Q: What does r2SCAN on HSE06 geometries give for an Ir substitutional on In (Ir_In) in bixbyite In₂O₃ (charge +2, spin 1, on the In site with 6 O at a mean 2.18 Å, about Ci symmetry, nucleus: In with 6 O at 2.12 to 2.28 Å, 3.37 Å from the atom with the most spin, mean of 2 alike)?
A: The quadrupolar coupling constant C_Q of ¹¹⁵In is 153 MHz and the net unpaired spin inside the atomic Voronoi polyhedron is -0.002 electrons.